DFT results

Be5Ti (P6/mmm, No. 191), constrained to the Be5Hf lattice by HSE06 hybrid DFT -> electronic density of states near the Fermi level (within about 0.2 eV) 0.252 states/eV per atom